Computed values

LiZn2AlO4 (space group I-42m) by HSE06 → mean atomic volume 11.0 Å³/atom
HfSe₃ (space group #11), -1% (001) biaxial strain by rVV10 → N(E) within ~0.2 eV of EF 0.122 states/eV per atom, strain energy 1.989 meV per atom, half-trace of the in-plane stress tensor (compression negative) -1.236 GPa
B2AsP (space group Cm) by optB86b-vdW → formation enthalpy -0.21 eV/atom
AlPTeSe₃ (space group #1) by r2SCAN+D3(BJ) → low-frequency dielectric constant 9.3